Crystal & Case & Functional & Remark & Smallest bonded Ir–Ir distance [Å] & Ir-Ir bond length (max) [Å] & Bond length between surface Ir and adsorbate Cl [Å] \\
\hline
pristine Ir(111) & surface Ir atom (bonded to 9 Ir, and to Cl of the adsorbate; level with the adsorbate-free surface's top heavy atom; one of 6 alike) beside the adsorbed product of the step MoO2Cl* → MoO2* + Cl* (earlier: MoO2Cl2 dissociates at its bond to Cl), coverage = 0.98/nm2 & r2SCAN+rVV10 & the product may have lower forms & 2.63 & 2.79 & 2.47 \\